KCuHfTe₃ (P2₁/m) / r2SCAN / density: 6.07 g/cm³ / cohesive energy: 3.90 eV/atom
Mn₃BeAlSi₄ (Fdd2) / PBE / density: 5.12 g/cm³ / energy above competing phases: 6 meV/atom / cohesive energy: 4.49 eV/atom
Os₂ReO₆ (P2₁/c) / r2SCAN / density: 11.27 g/cm³ / energy above competing phases: 117 meV/atom / cohesive energy: 5.73 eV/atom / states at Fermi level: 0.27 per eV per atom
tetragonal Mn2PtSn (I-4m2) / r²SCAN+rVV10 / density: 10.90 g/cm³ / energy above competing phases: 71 meV/atom / cohesive energy: 4.50 eV/atom / states at Fermi level: 0.39 per eV per atom
As₆O₅Cl₈ (P1) / r2SCAN / density: 2.80 g/cm³ / energy above competing phases: 30 meV/atom / cohesive energy: 3.21 eV/atom
LiFeCoGe (I-4m2) / r2SCAN / density: 6.79 g/cm³ / energy above competing phases: 217 meV/atom / cohesive energy: 3.76 eV/atom / states at Fermi level: 0.51 per eV per atom
Li₇Rh (Cmm2) / r2SCAN / density: 1.95 g/cm³ / cohesive energy: 2.07 eV/atom / states at Fermi level: 0.36 per eV per atom
AgCaO₂ (C2/m) / r2SCAN / density: 5.45 g/cm³ / energy above competing phases: 73 meV/atom / cohesive energy: 4.32 eV/atom
Mg₃Cd₃Bi₄ (P3m1) / r2SCAN / density: 7.28 g/cm³ / energy above competing phases: 26 meV/atom / cohesive energy: 1.88 eV/atom / states at Fermi level: 0.16 per eV per atom
AgHf₂IrTe₄ (Fd-3m) / r2SCAN / density: 8.11 g/cm³ / energy above competing phases: 287 meV/atom / cohesive energy: 4.48 eV/atom / states at Fermi level: 0.25 per eV per atom
NaBeAs (P4/nmm) / PBE / density: 3.38 g/cm³ / energy above competing phases: 14 meV/atom / cohesive energy: 2.98 eV/atom [experiment: NaBeAs (Ni2In type, P63/mmc): density = 3.16 g/cm³ (directly measured density)]
TiNb₂O₇ (Cm) / r2SCAN / density: 4.29 g/cm³ / energy above competing phases: 9 meV/atom / cohesive energy: 6.75 eV/atom [experiment: TiNb2O7 (monoclinic, C2/m): density = 4.34 g/cm³]
Sc2RhSi2 (Immm) / r2SCAN / density: 4.91 g/cm³ / energy above competing phases: 69 meV/atom / cohesive energy: 5.56 eV/atom / states at Fermi level: 0.75 per eV per atom
Sc5Co2In4 (Pbam) / r2SCAN / density: 6.13 g/cm³ / energy above competing phases: -7 meV/atom / cohesive energy: 4.05 eV/atom / states at Fermi level: 0.48 per eV per atom
Heusler Cu₂ZrIn / PBE / density: 8.28 g/cm³ / energy above competing phases: -36 meV/atom / cohesive energy: 4.13 eV/atom / states at Fermi level: 0.35 per eV per atom
YbLu₂Te₄ (C2/m) / r²SCAN+rVV10 / density: 7.60 g/cm³ / energy above competing phases: -2 meV/atom / cohesive energy: 4.70 eV/atom / states at Fermi level: 0.34 per eV per atom